Computed values

## Ti3Mo4RuN8 (space group Cm), neutral Mo vacancy defect (site 2 of 4), 32-atom supercell
HSE06 results
density of electronic states g(E) within roughly 0.4 eV on either side of the Fermi level: 0.296 states/eV per atom

## SrIrGe2 (space group C2/c), Ca-for-Sr substitution, 1 in every 8 substituted
MACE-MPA-0 (machine-learned potential) results
ΔE_sub: 0.03 eV

## CoB (space group Pnma)
PBEsol results
B0: 330 GPa

## CsPbCl2Br (space group P4/mbm), (1 0 1)-oriented surface, 9.4 Å slab
MACE-MPA-0 (machine-learned potential) results
E_surf: 0.16 J/m^2

## Lu2Si2O7 (space group P21/c), (010) surface, 5.3 Å film
HSE06 results
CBM depth below vacuum: 2.35 eV

## Cd5Hg2S6Se (space group Imm2), neutral S antisite on the Hg site (next to 4 S), 28-atom supercell, referenced to the pure elements
r²SCAN results
remark: doubtful: the cell, or its vacuum, may be too small for this result
ΔEf: 1.83 eV

## ordered Cd0.5Hg0.5Se0.5Te0.5 (space group P3m1), neutral Te antisite on the Cd site (next to 4 Se), 32-atom supercell
r²SCAN results
remark: doubtful
net spin magnetisation per cell: 0.112 μB
largest on-site spin moment: 0.036 μB

## Ba2TaN3 (space group C2/c), C-for-N substitution (site 1 of 4), 1 in every 12 substituted
r2SCAN+D3(BJ)-ATM results
net spin magnetisation per cell: 1 μB
largest on-site spin moment: 0.375 μB

## Al7P2AsSb4 (space group R3m), Sn-for-Sb substitution (site 1 of 4), 1 in every 16 substituted
LDA results
remark: doubtful: it includes the strain energy of another functional's geometry
ΔE_sub: 1.02 eV

## TiNb4 (space group C2/m), (1 0 0)-oriented surface, 20.2 Å slab
r²SCAN results
density of electronic states g(E) within roughly 0.2 eV on either side of the Fermi level: 1.306 states/eV per atom

## Cu2Sb-type MnAlGe, Ru-for-Mn substitution, 1 in every 8 substituted
r²SCAN results
density of electronic states g(E) within roughly 0.4 eV on either side of the Fermi level: 0.389 states/eV per atom
spin polarization around the Fermi energy: 11.97 %
net spin magnetisation per cell: 17.42 μB
largest on-site spin moment: 2.790 μB

## Nb2MoVS8 (space group P-6m2), Se-for-S substitution (site 2 of 4), 1 in every 24 substituted
rVV10 results
density of electronic states g(E) within roughly 0.4 eV on either side of the Fermi level: 0.495 states/eV per atom
spin polarization around the Fermi energy: -7.08 %
net spin magnetisation per cell: 3.177 μB
largest on-site spin moment: 0.882 μB

## CuInSTe (space group Cc), Br-for-Te substitution, 1 in every 8 substituted
r²SCAN results
lattice parameter along the a axis: 8.302 Å
lattice constant b: 8.339 Å
lattice constant c: 7.184 Å
average bond length at the dopant site (4 nearest neighbors): 2.872 Å
relative variation of the volume per atom: 0.671 %

## B3Si (space group Imma), Co-for-B substitution (site 4 of 4), 1 in every 48 substituted
HSE06 results
ΔE_sub: 2.70 eV

## Cs2SnCl3Br (space group I4mm), Sb substituting for Sn, 1 in 5
r²SCAN results
net spin magnetisation per cell: 1 μB
largest on-site spin moment: 0.369 μB

## Ag15In4Sb (space group P4/mmm), neutral In vacancy defect (site 2 of 2), 40-atom supercell
r2SCAN+D4 results
density of electronic states g(E) within roughly 0.4 eV on either side of the Fermi level: 0.280 states/eV per atom

## Ca3PClBr2 (space group P4/mmm)
PET-OMAD-S (machine-learned potential) results
B0: 38 GPa

## Sc2Pd2Ge3 (space group Cmcm), (0 1 0)-oriented surface, 8.8 Å slab
HSEsol results
calculated band gap: 0.00 eV

## Co4Pd3Ni3 (space group Cm), Fe-for-Ni substitution (next to 5 Co, 4 Ni and 3 Pd), 1 in every 9 substituted
r2SCAN+rVV10 results
remark: doubtful: it includes the strain energy of another functional's geometry
ΔE_sub: -0.35 eV

## Ca3CuN2O (space group P4/mmm), (1 1 0)-oriented surface, 9.8 Å slab
HISS results
work function Φ: 3.39 eV

## Mg5Zn4Al4 (space group I4/m), (101) surface, 3.8 Å film
PBEsol results
remark: doubtful
density of electronic states g(E) within roughly 0.2 eV on either side of the Fermi level: 0.551 states/eV per atom

## NbPtGe (space group P-6m2), neutral Ge-on-Nb antisite, 36-atom cell, from the pure elements
LDA results
remark: doubtful: it includes the strain energy of another functional's geometry
ΔEf: 1.33 eV

## Ag2RuBr6 (space group R-3), sheet, 1 layer
rVV10+SOC results
work function Φ: 6.13 eV

## InAl2As3 (space group Cmc2_1)
PBEsol results
calculated widest DOS gap near the Fermi level EF: 1.142 eV
calculated HOMO-LUMO gap: 1.142 eV